crystal	space group	system	theory	remark	result
wurtzite MgTe	P63mc	(10-10) surface, slab: large	the study of adsorption in HSE06+D4 (starting from r2SCAN's structures)	-	ΔE<sub>ads</sub> of H (HSE06-D4) 1.69 eV
Zr<sub>4</sub>InS<sub>8</sub>	R-3m, rhombohedral	(0001) slab	the study of adsorption in HSE06+D4 (starting from r2SCAN's structures)	-	ΔE<sub>ads</sub> of H (HSE06-D4) 0.92 eV
In<sub>2</sub>Ti<sub>4</sub>C	I4<sub>1</sub>/amd, tetragonal	(001) slab	the study of adsorption in HSE06+D4 (starting from r2SCAN's structures)	-	ΔE<sub>ads</sub> of H (HSE06-D4) -0.13 eV
ZnMg<sub>2</sub>P<sub>2</sub>	P3m1, trigonal	(11-20) slab	the study of adsorption in HSE06+D4 (starting from r2SCAN+rVV10's structures)	-	ΔE<sub>ads</sub> of H (HSE06-D4) 0.48 eV
Nb<sub>3</sub>Ge<sub>2</sub>	P4/mbm, tetragonal	(211) slab	the study of adsorption in HSE06+D4 (starting from r2SCAN's structures)	-	ΔE<sub>ads</sub> of H (HSE06-D4) -1.32 eV; ΔE<sub>ads</sub> of N (HSE06-D4) -2.46 eV; difference in adsorption energies ΔE<sub>ads</sub>(H) − ΔE<sub>ads</sub>(N) from D4-corrected HSE06 1.13 eV
Zr2O	Pbcn	(110) surface	the study of adsorption in HSE06+D4 (starting from r2SCAN's structures)	-	ΔE<sub>ads</sub> of H (HSE06-D4) -0.94 eV
AlInBaTe<sub>4</sub>	P4/nbm, tetragonal	(001) slab, slab: large	the study of adsorption in HSE06+D4 (starting from r2SCAN's structures)	-	ΔE<sub>ads</sub> of H (HSE06-D4) 0.03 eV
Cu<sub>6</sub>Pt	R-3, rhombohedral	(0001) slab	the study of adsorption in HSE06+D4 (starting from r2SCAN's structures)	-	ΔE<sub>ads</sub> of H (HSE06-D4) -0.51 eV; E<sub>ads</sub> of CO (HSE06+D4) -1.76 eV; E<sub>ads</sub>(H) − E<sub>ads</sub>(CO) (HSE06+D4) 1.25 eV
Zr<sub>5</sub>S<sub>2</sub>	C2/c, monoclinic	(20-1) slab	the study of adsorption in HSE06+D4 (starting from r2SCAN's structures)	-	ΔE<sub>ads</sub> of H (HSE06-D4) -1.27 eV
Mn<sub>3</sub>Ni<sub>2</sub>O<sub>8</sub>	C2/m, monoclinic	(100) slab	the study of adsorption in HSE06+D4 (starting from r2SCAN's structures)	-	ΔE<sub>ads</sub> of H (HSE06-D4) -0.70 eV
Pb<sub>3</sub>Zr<sub>5</sub>S	P6<sub>3</sub>/mcm, hexagonal	(11-22) slab	the study of adsorption in HSE06+D4 (starting from r2SCAN's structures)	-	ΔE<sub>ads</sub> of H (HSE06-D4) -1.29 eV
ZnMg<sub>4</sub>O<sub>5</sub>	C2/m, monoclinic	(31-2) slab	the study of adsorption in HSE06+D4 (starting from r2SCAN's structures)	-	ΔE<sub>ads</sub> of H (HSE06-D4) 1.467 eV
Ru<sub>2</sub>BaB<sub>2</sub>	I4/mmm, tetragonal	(001) slab	the study of adsorption in HSE06+D4 (starting from r2SCAN's structures)	-	ΔE<sub>ads</sub> of H (HSE06-D4) -0.14 eV
rock-salt SrO	Fm-3m	(100) surface, slab: large	the study of adsorption in HSE06+D4 (starting from r2SCAN's structures)	at this coverage	ΔE<sub>ads</sub> of H (HSE06-D4) 0.614 eV
ScSbS<sub>3</sub>	Pnma, orthorhombic	(001) slab, slab: large	the study of adsorption in HSE06+D4 (starting from r2SCAN+rVV10's structures)	-	ΔE<sub>ads</sub> of H (HSE06-D4) 1.06 eV
Hf5Si3N	P63/mcm	(11-22) surface	the study of adsorption in HSE06+D4 (starting from r2SCAN's structures)	-	ΔE<sub>ads</sub> of H (HSE06-D4) -1.32 eV
CuBC4N4	P-43m	(110) surface	the study of adsorption in HSE06+D4 (starting from r2SCAN's structures)	-	ΔE<sub>ads</sub> of H (HSE06-D4) 0.84 eV
TiZr<sub>4</sub>HfSi<sub>4</sub>	P4/m, tetragonal	(121) slab	the study of adsorption in HSE06+D4 (starting from r2SCAN's structures)	-	ΔE<sub>ads</sub> of H (HSE06-D4) -1.43 eV; E<sub>ads</sub> of OH (HSE06+D4) -2.54 eV; E<sub>ads</sub>(H) − E<sub>ads</sub>(OH) (HSE06+D4) 1.11 eV
CdCu<sub>6</sub>GeS<sub>8</sub>	F-43m, cubic	(110) slab	the study of adsorption in HSE06+D4 (starting from r2SCAN's structures)	-	ΔE<sub>ads</sub> of H (HSE06-D4) -0.96 eV
ZrCuCsS<sub>3</sub>	Cmcm, orthorhombic	(130) slab	the study of adsorption in HSE06+D4 (starting from r2SCAN+rVV10's structures)	-	ΔE<sub>ads</sub> of H (HSE06-D4) 0.72 eV
HfGe2	Cmcm	(021) surface	the study of adsorption in HSE06+D4 (starting from r2SCAN's structures)	-	ΔE<sub>ads</sub> of H (HSE06-D4) -0.21 eV; ΔE<sub>ads</sub> of S (HSE06-D4) -2.13 eV; difference in adsorption energies ΔE<sub>ads</sub>(H) − ΔE<sub>ads</sub>(S) from D4-corrected HSE06 1.91 eV
CuHf<sub>2</sub>As	P2<sub>1</sub>/m, monoclinic	(10-1) slab	the study of adsorption in HSE06+D4 (starting from r2SCAN's structures)	-	ΔE<sub>ads</sub> of H (HSE06-D4) -0.66 eV
In<sub>6</sub>Cu<sub>6</sub>Na	Immm, orthorhombic	(010) slab	the study of adsorption in HSE06+D4 (starting from r2SCAN's structures)	-	ΔE<sub>ads</sub> of H (HSE06-D4) -0.24 eV
Al<sub>4</sub>GaSb<sub>5</sub>	Imm2, orthorhombic	(100) slab	the study of adsorption in HSE06+D4 (starting from r2SCAN+rVV10's structures)	-	ΔE<sub>ads</sub> of H (HSE06-D4) 0.47 eV
Ag<sub>2</sub>GeS<sub>3</sub>	Cmc2<sub>1</sub>, orthorhombic	(100) slab	the study of adsorption in HSE06+D4 (starting from r2SCAN+rVV10's structures)	-	ΔE<sub>ads</sub> of H (HSE06-D4) 1.32 eV
Ag3AuCd	P21/m	(010) surface	the study of adsorption in HSE06+D4 (starting from r2SCAN's structures)	-	ΔE<sub>ads</sub> of H (HSE06-D4) 0.03 eV; ΔE<sub>ads</sub> of Cl (HSE06-D4) -0.95 eV; difference in adsorption energies ΔE<sub>ads</sub>(H) − ΔE<sub>ads</sub>(Cl) from D4-corrected HSE06 0.98 eV
half-Heusler SnAuMg	-	(111) slab	the study of adsorption in HSE06+D4 (starting from r2SCAN's structures)	on one of two sides that nearly tie	ΔE<sub>ads</sub> of H (HSE06-D4) -0.21 eV; E<sub>ads</sub>(H) − E<sub>ads</sub>(CO) (HSE06+D4) 0.22 eV
BaS<sub>3</sub>	P-42<sub>1</sub>m, tetragonal	(101) slab	the study of adsorption in HSE06+D4 (starting from r2SCAN+rVV10's structures)	-	ΔE<sub>ads</sub> of H (HSE06-D4) 0.29 eV
TiTa3Nb6	P21/m	(31-1) surface	the study of adsorption in HSE06+D4 (starting from r2SCAN's structures)	-	ΔE<sub>ads</sub> of H (HSE06-D4) -1.25 eV; E<sub>ads</sub> of CH<sub>3</sub> (HSE06+D4) -0.55 eV; E<sub>ads</sub>(H) − E<sub>ads</sub>(CH<sub>3</sub>) (HSE06+D4) -0.71 eV
(103)-oriented TmNi2Si2 surface	I4/mmm, #139	-	the study of adsorption in HSE06+D4 (starting from r2SCAN's structures)	-	ΔE<sub>ads</sub> of H (HSE06-D4) -0.58 eV; E<sub>ads</sub> of CO (HSE06+D4) -1.46 eV; E<sub>ads</sub>(H) − E<sub>ads</sub>(CO) (HSE06+D4) 0.88 eV
Zn<sub>2</sub>Zr<sub>4</sub>S	C2/m, monoclinic	(31-1) slab	the study of adsorption in HSE06+D4 (starting from r2SCAN's structures)	-	ΔE<sub>ads</sub> of H (HSE06-D4) -1.35 eV; ΔE<sub>ads</sub> of N (HSE06-D4) -3.27 eV; difference in adsorption energies ΔE<sub>ads</sub>(H) − ΔE<sub>ads</sub>(N) from D4-corrected HSE06 1.92 eV
alpha-Fe2O3	R-3c	(01-12) surface	the study of adsorption in HSE06+D4 (starting from r2SCAN's structures)	-	ΔE<sub>ads</sub> of H (HSE06-D4) -0.75 eV